{"compound": "ordered In0.5Ga0.5As", "space_group": "#8", "method": "GGA-PBE", "total energy minus that of the Cm configuration in which 61% of pairs are unlike [meV/atom]": 10.45}